{"formula": "RaIF", "sg": "P4/nmm", "xc": "r2SCAN+rVV10", "Pugh ratio (K/G)": 2.04, "vl [km/s]": 2.93, "sound velocity vT (shear mode) [km/s]": 1.59, "average elastic wave velocity vm [km/s]": 1.78, "TD [K]": 169, "minimum lattice thermal conductivity [W/m·K]": 0.35}
{"formula": "Ba3Au2In4", "sg": "C2/m", "xc": "r2SCAN", "remark": "metallic, and in good metals electrons carry most of the heat", "Pugh ratio (K/G)": 1.97, "vl [km/s]": 2.89, "sound velocity vT (shear mode) [km/s]": 1.59, "average elastic wave velocity vm [km/s]": 1.77, "TD [K]": 168, "minimum lattice thermal conductivity [W/m·K]": 0.34}
{"formula": "orthorhombic SnY", "sg": "No. 63", "xc": "r2SCAN", "remark": "metallic, and in good metals electrons carry most of the heat", "Pugh ratio (K/G)": 1.86, "vl [km/s]": 4.37, "sound velocity vT (shear mode) [km/s]": 2.45, "average elastic wave velocity vm [km/s]": 2.72, "TD [K]": 268, "minimum lattice thermal conductivity [W/m·K]": 0.57}
{"formula": "tetragonal NiPrB4", "sg": "No. 139", "xc": "r2SCAN", "remark": "metallic, and in good metals electrons carry most of the heat", "Pugh ratio (K/G)": 1.25, "vl [km/s]": 7.86, "sound velocity vT (shear mode) [km/s]": 4.89, "average elastic wave velocity vm [km/s]": 5.39, "TD [K]": 729, "minimum lattice thermal conductivity [W/m·K]": 2.0}